PET-OMat-S (machine-learned potential) predicts that Ag₂Sb₂TeSe in No. 26 (superlattice with a 1 + 1 repeat) has an energy of formation of -0.08 eV/atom. PET-MAD-S 1.6 (machine-learned potential) gives Mg2TaPt3 in P4/mmm a shear modulus (Hill average) of 69.50 GPa, a Young's modulus (Hill average) of 177.2 GPa, an elastic constant C11 of 233.6 GPa, an elastic constant C12 of 57.28 GPa, an elastic constant C13 of 105.2 GPa and an elastic constant C33 of 180.2 GPa. MS0 gives intermetallic Zr₂Ta₂FeCo in No. 90 (superlattice with a 1 + 1 repeat) (remark: doubtful: it includes the strain energy of another functional's geometry) an energy of formation of -0.10 eV/atom. r²SCAN predicts that intermetallic MoCoIr₂ in No. 123 has a density of states within about 0.4 eV of the Fermi level of 0.928 states/eV per atom. r²SCAN gives TiTaMoCo in Imm2 (remark: doubtful) an energy of formation of -0.09 eV/atom. r2SCAN+rVV10 predicts that a sheet of Ca2In2S5 (two layers, parallel, S over In) has an electron affinity of 4.71 eV. r²SCAN predicts that Nb₆GeSb in No. 115 (superlattice with a 2 + 2 repeat) has a volume of 17.7 Å³/atom. GGA-PBEsol gives Hf2TeSe in Pmc21 a volume of 21.3 Å³/atom. PBEsol+DMFT gives A15 V₃Pd in No. 223 a largest lasting moment of a d shell in the paramagnet of 0.406 μB, a largest instantaneous moment of a d shell of 1.964 μB and a mass enhancement of the quasiparticles of 1.423. MACE-MPA-0 (machine-learned potential) predicts that Ag₂AlGaO₄ (silver aluminum gallium oxide) in No. 164 (superlattice with a 1 + 1 repeat) has an elastic Debye temperature of 448.3 K. vdW-DF-cx predicts that intermetallic ZrPdGa in No. 194 has an energy of formation of -0.77 eV/atom. PBEsol+DMFT gives MnFe₂Si (manganese iron silicide) in No. 225 a largest lasting moment of a d shell in the paramagnet of 2.661 μB and a largest instantaneous moment of a d shell of 3.007 μB. PET-MAD-S 1.6 (machine-learned potential) gives Zr₂CN in No. 123 (superlattice with a 1 + 1 repeat) a bulk modulus of 212 GPa. SevenNet-0 (machine-learned potential) gives Sc4AuCu2Cd in R-3m a shear modulus (Hill average) of 11.93 GPa, a Young's modulus (Hill average) of 34.18 GPa, an elastic constant C11 of 106.9 GPa, an elastic constant C12 of 82.01 GPa, an elastic constant C13 of 69.90 GPa and an elastic constant C33 of 109.8 GPa. LAK predicts that ZrHfSi2 in Pmn21 (remark: doubtful: it includes the strain energy of another functional's geometry) has an energy of formation of -0.84 eV/atom. MACE-MPA-0 (machine-learned potential) predicts that HfZrB (hafnium zirconium boride) in No. 10 (superlattice with a 1 + 1 repeat) has a volume of 16.6 Å³/atom.